First-principles data

With r2SCAN, we obtain for S substituting for O in SrB2MnO6 (R-3) (1 in 24) a cell length a of 4.821 Å, a c of 16.61 Å, a mean distance between the dopant and the closest atom of 1.821 Å and a relative change in volume per atom of 3.326 %.